Computed values

When LiScSTe (space group P3m1) is calculated with mBEEF (remark: doubtful: the cell isn't fully relaxed), the mh* (harmonic average over directions) is 0.361 m_e.

When the lead tin telluride Pb3SnTe4 (space group R-3m) is calculated with PBEsol (remark: doubtful), the mh* (harmonic average over directions) is 0.083 m_e.